compound  space group  case  method  electronic density of states near the Fermi level (within about 0.4 eV) [states/eV per atom]
titanium tantalum silicide (Ti2TaSi6)  C222  Ta(Ti)^{0}, 36-atom supercell  r2SCAN meta-GGA  0.269